cubic KIn<sub>3</sub>Se<sub>4</sub> (space group Pm-3m)
functional: a learned potential, on a structure that the potential relaxed and DFT didn't
mean atomic volume of the structure optimised with a machine-learned potential and not with DFT: 24.91 Å3/atom
E<sub>f</sub> (MLIP energy and geometry, not DFT-relaxed): -0.624 eV per atom
ΔE<sub>MLIP</sub> vs. competing phases (MLIP-relaxed, not DFT-relaxed): 245 meV atom⁻¹

rhombohedral Zn<sub>2</sub>InSbO<sub>6</sub> (space group R3), temperature: 300, bands: hse06, carriers: electrons, doping: 19
functional: AMSET (r2SCAN's bands fitted to HSE06's, with spin-orbit coupling)
AMSET-predicted Seebeck coefficient α at 300 K for 10¹⁹ cm⁻³ electron doping: -110 uV/K
maximum n-type power factor at 300 K (AMSET): 3.3 μW/(cm K²)
maximum n-type power factor along the best axis at 300 K (AMSET): 3.3 μW/(cm K²)
n-type power factor anisotropy at 300 K (AMSET, best-axis peak over worst-axis value at the same doping): 1.0
maximum n-type thermoelectric figure of merit at 300 K for an assumed κ<sub>L</sub>: 0.09

CrVO2(OH)2 (space group Pmn21)
functional: r2SCAN+rVV10
magnetic moment: 0.6 μB/atom

CuBeSi3 (space group R3m)
functional: r2SCAN, with independent particles
extinction coefficient κ of the film at a wavelength of 365 nm: 2.07
n<sub>film</sub>(365 nm): 4.09